Simulation summary

Crystal	Space group	Functional	Free-carrier plasma frequency [eV]	Square root of the mean-square Fermi velocity [×10⁵ m/s]	Electrical resistivity times electron MFP [×10⁻¹⁶ Ω m²]	Lowest Drude plasma frequency [eV]	ħω_p (max) [eV]	Product of bulk resistivity and mean free path (ρ$_{0λ}$) along the optimal axis [×10⁻¹⁶ Ω m²]
CaLa$_8$Ru$_4$	C2/m	r2SCAN	1.73	2.21	38.9	1.48	1.89	33.3